DFT results

PBEsol gives La$_{3}$Si (P4$_{2}$/n) an average volume per atom of 29.1 A^3/atom.